Task: estimate the GGA-PBEsol result for In3Ga2AsSb4(100) (Imm2, #44) (8.9 Å thick film).
Answer: γ_surf 0.48 J m⁻²

Task: estimate the r²SCAN result for TaCo2Ni (I-4m2).
Answer: formation energy from the elements -0.17 eV atom⁻¹

Q: What does SOGGA give for CoNi2Al4(001) (C2/m, #12) (12.4 Å thick film)?
A: The theoretical VBM–CBM gap is 0.00 eV.

Q: What does r²SCAN give for a magnesium atom occupying a vanadium lattice site in vanadium monoselenide (VSe) (Cmcm, #63) (1 of 16 replaced)?
A: The total magnetic moment per cell is 3 μ_B and the maximum spin magnetic moment on a single atom is 2.540 μ_B.

Q: What does optB86b-vdW give for a magnesium atom occupying an aluminum lattice site in Sc2InAlN4 (Cmmm, #65) (1 of 6 replaced) (remark: doubtful: it includes the strain energy of another functional's geometry)?
A: The ΔE_sub is 1.21 eV.

Task: estimate the PET-OMat-S (machine-learned potential) result for La2NiAgZn(010) (P21/m, #11) (4.5 Å thick film).
Answer: γ_surf 0.85 J m⁻²

Q: What does PBEsol+DMFT give for IrCo2Ga (F-43m, #216)?
A: The largest long-lived d-shell local moment in the paramagnetic state is 1.758 μ_B and the maximum short-time (τ = 0) d-shell moment is 1.965 μ_B.

Q: What does HSE06 give for a tin atom occupying a magnesium lattice site in Ba2MgRuO6 (Fm-3m, #225) (1 of 4 replaced) (remark: not the ground state; doubtful: the run may have ended in a false, metastable or unconverged electronic or spin state)?
A: The DOS within ~0.4 eV of EF is 0.103 states/eV per atom and the spin polarisation in the vicinity of the Fermi level is 99.96 %.

Q: What does HSE06 give for a neutral silver vacancy in ScPtAg (P4/nmm, #129) (pure-element reservoirs, 24-atom supercell) (remark: doubtful: it includes the strain energy of another functional's geometry)?
A: The energy of formation is 1.20 eV.

When InP (F-43m) is measured, the electron affinity is 4.3 eV ((100) face, cleaned and annealed surface, UV photoemission).
Q: What does OFR2 give for the (100) face of indium(III) phosphide (InP) (P42/mnm, #136) (10.8 Å thick film)?
A: The CBM depth below vacuum is 3.99 eV.

Q: What does DD-r2SCANH give for O1-NiO2 (P-3m1)?
A: The theoretical largest energy gap near the Fermi level is 2.257 eV and the theoretical electronic gap between occupied and empty levels is 2.257 eV.

Task: estimate the MACE-MPA-0 (machine-learned potential) result for the (110) surface of Zr5C2N3 (I4/mmm) (6.9 Å film).
Answer: γ_surf 1.74 J m⁻²

Task: estimate the r²SCAN result for Zr4SnC2Se (P-6m2, #187).
Answer: lattice constant a 3.432 Å, c-axis length 13.59 Å, density 7.029 g/cm³, average nearest-neighbor distance 2.483 Å and shortest interatomic distance 2.328 Å

Task: estimate the HISS result for a niobium atom occupying an indium lattice site (site 1 of 2) in indium vanadate-I (25% Nb doping).
Answer: theoretical largest energy gap near the Fermi level 3.369 eV, theoretical electronic gap between occupied and empty levels 3.369 eV, total magnetic moment per cell 2 μ_B and maximum spin magnetic moment on a single atom 0.743 μ_B

Q: What does N12 give for La3Pd2NiSn3 (P31m)?
A: The DOS within ~0.4 eV of EF is 0.478 states/eV per atom.

Q: What does PBEsol+D3(BJ) give for the (110) surface of MgZn2O3 (C2221) (12.9 Å film) (remark: doubtful: it includes the strain energy of another functional's geometry)?
A: The γ_surf is 2.11 J m⁻².